m-HfO2, interstitial B, charge +2, spin 1/2, about C1 symmetry, nucleus: Hf with 7 O at 2.01 to 2.32 Å, 4.5 Å from the atom with the most spin; HSE06 (remark: this charge is never the stable one; the isotropic part lacks core polarization); principal ¹⁷⁷Hf hyperfine value (smallest in size) 23.8 MHz; principal ¹⁷⁷Hf hyperfine value (middle in size) 23.9 MHz; principal ¹⁷⁷Hf hyperfine value (largest in size) 27.1 MHz